Computed values

We ran HSE06 ΔSCF on r²SCAN geometries on the point defect La_Ca in cubic calcium fluoride (charge +1, atom: Ca with 8 F at 2.31 to 2.40 Å, 3.9 Å from the defect) (remark: such values missed their lab check, which had only other elements) and found that its Ca 2p BE shift vs. pristine crystal is 0.53 eV.